compound & functional & remark & apparent activation barrier, referenced to the gas-phase reactant [eV] \\
\hline
reaction Mo(CH2CHCH2)Cp(CO)2* → Mo(CH2CHCH2)Cp(CO)* + CO* on Mo(321) & rev-vdW-DF2 & this method missed its lab check & -5.19 \\